CdHgTe$_2$ in P3m1 by SCAN (remark: doubtful: it includes the strain energy of another functional's geometry) => heat of formation -0.3 eV/atom
VMoN2 in P-6m2 by DFT-r2SCAN => heat of formation -0.9 eV/atom
tetragonal hafnium oxide by DFT-r2SCAN (remark: doubtful: it includes the strain energy of another functional's geometry) => heat of formation -3.9 eV/atom [experimental value: HfO2 (phase not stated): formation enthalpy = -1140 kJ/mol (293 K)]
ZrMoN$_2$ in P$\bar{6}$m2 by DFT-PBE => heat of formation -0.9 eV/atom
Y$_2$Si$_3$N$_4$O$_3$ in P$\bar{4}$2$_1$m by DFT-r2SCAN (remark: doubtful: it includes the strain energy of another functional's geometry) => heat of formation -2.4 eV/atom
ZrTi$_5$O$_6$ in P$\bar{6}$ by DFT-PBE => heat of formation -2.6 eV/atom
YScAl$_2$Ga$_2$N$_6$ in Pmm2 by PET-OMAD-S (machine-learned potential) => heat of formation -1.0 eV/atom
Hg$_2$ZnTeS$_2$ in Imm2 by r2SCAN+D3(BJ)-ATM => heat of formation -0.4 eV/atom
NiRu in P4/mmm by PET-OMat-S (machine-learned potential) => heat of formation 0.2 eV/atom
K3Ag6NbP2S12 in I222 by MACE-MPA-0 (machine-learned potential) => heat of formation -0.6 eV/atom
TaMo$_3$S$_4$Se$_4$ in P3m1 by MS2 (remark: doubtful: it includes the strain energy of another functional's geometry) => heat of formation -0.8 eV/atom
Fe$_3$Co$_5$ in Amm2 by DFT-PBEsol => heat of formation 0.1 eV/atom
HfSnSe$_3$Te in Cm by DFT (LDA) (remark: doubtful: it includes the strain energy of another functional's geometry) => heat of formation -0.7 eV/atom
VCoSi in F$\bar{4}$3m by DFT-PBEsol (remark: doubtful: it includes the strain energy of another functional's geometry) => heat of formation -0.6 eV/atom
CoNi$_2$Si$_6$ in P$\bar{3}$m1 by DFT-PBE (remark: doubtful: it includes the strain energy of another functional's geometry) => heat of formation -0.4 eV/atom
barium zinc oxysulfide (BaZnOS) in Cmcm by MACE-MPA-0 (machine-learned potential) => heat of formation -1.8 eV/atom